DFT results

We ran r²SCAN+rVV10 on the reaction Ru(cymene)(chd) → C16H21Ru* + H* (by C-H scission; Ru(cymene)(chd) = (1,3-cyclohexadiene)(p-cymene)ruthenium) on Cu₂O(100) with bridging OH at an areal density of 5.6/nm², standing in for copper's native oxide (1.43 nm² periodic slab model) and found that its dTS(H–O) of the bond formed in the reaction is 1.26 Å, its dTS(C–Cu) of the bond formed in the reaction is 1.94 Å, its dTS(C–H) of the bond cleaved in the reaction is 1.42 Å and its lower bound for the imaginary normal-mode frequency of the first-order saddle point is 1107 cm⁻¹.
We ran r²SCAN+rVV10 on the reaction CHO2* + H2 → HCOOH + H* at a full inhibitor layer of HCOOH (bound by HCOOH + OH* → CHO2* + H2O; 1.4 per nm²) on SiOCH, modeled as methylated amorphous SiO₂ with 2.8 Si-CH₃ and 1.4 OH per nm² (1.45 nm² periodic slab model) (remark: one patch of a glass that a learned potential made; the slab may have a lower form) and found that its dTS(H–O) of the bond formed in the reaction is 1.36 Å, its dTS(H–Si) of the bond formed in the reaction is 1.73 Å, its interatomic H–H distance at the TS for a bond that breaks is 0.90 Å, its dTS(O–Si) of the bond cleaved in the reaction is 1.83 Å, its lower bound for the imaginary normal-mode frequency of the first-order saddle point is 723 cm⁻¹ and its ZPE(TS) − ZPE(separated reactants) is 0.15 eV.
We ran r²SCAN+rVV10 on the reaction OH* + aniline → NHPh* + H2O (surface group's replacement) on hydroxylated monoclinic ZrO2(-111), with 4.5 bridging OH per nm² (1.33 nm² cell) and found that its d(H–O) at the TS (bond formed) is 1.17 Å, its d(Zr–N) at the TS (bond formed) is 2.34 Å, its d(N–H) at the TS (bond cleaved) is 1.36 Å, its TS bond length of the shorter of the two Zr–O bonds that are cleaved is 2.23 Å, its transition-state interatomic distance of the Zr–O bond broken in the reaction, larger of two values is 3.53 Å and its lower bound on the size of the imaginary frequency along the reaction coordinate at the TS is 538 cm⁻¹.
When the reaction GeH4 → GeH3* + H* (with the H going to the surface's O) on a-Al₂O₃ (7.2 OH/nm²) (1.11 nm² periodic slab model) is calculated with r²SCAN+rVV10 (remark: one patch of a glass that a learned potential made; the slab has a lower form), the dTS(H–O) of the bond formed in the reaction is 1.15 Å, the dTS(Ge–Al) of the bond formed in the reaction is 2.74 Å, the dTS(Ge–H) of the bond cleaved in the reaction is 1.97 Å and the lower bound for the imaginary normal-mode frequency of the first-order saddle point is 569 cm⁻¹.
We ran r²SCAN+rVV10 on the reaction OH* + Si(nBu)(OH)3 → C4H11O3Si* + H2O (Si(nBu)(OH)3 = butyltrihydroxysilane) on a-HfO₂ (6.7 OH/nm²) (1.19 nm² periodic slab model) (remark: one patch of a glass that a learned potential made) and found that its dTS(H–O) of the bond formed in the reaction is 1.37 Å, its dTS(Hf–O) of the bond formed in the reaction is 2.26 Å, its dTS(O–H) of the bond cleaved in the reaction is 1.09 Å, its dTS(Hf–O) of the bond cleaved in the reaction is 2.25 Å, its lower bound for the imaginary normal-mode frequency of the first-order saddle point is 264 cm⁻¹ and its ZPE(TS) − ZPE(separated reactants) is -0.01 eV.
When the reaction C5H9O2* + H2O → tBuCOOH + OH* at a full inhibitor layer of pivalic acid (bound by tBuCOOH + NH2* → C5H9O2* + NH3; 3.4 per nm²) on amorphous Si3N4 with 4.3 NH2 and 4.3 NH per nm² (1.16 nm² cell) is calculated with r²SCAN+rVV10 (remark: one patch of a glass that a learned potential made; the slab has a lower form), the dTS(H–O) of the bond formed in the reaction is 1.18 Å, the dTS(O–Si) of the bond formed in the reaction is 1.80 Å, the dTS(O–H) of the bond cleaved in the reaction is 1.22 Å, the dTS(O–Si) of the bond cleaved in the reaction is 1.84 Å, the lower bound for the imaginary normal-mode frequency of the first-order saddle point is 357 cm⁻¹ and the ZPE(TS) − ZPE(separated reactants) is 0.06 eV.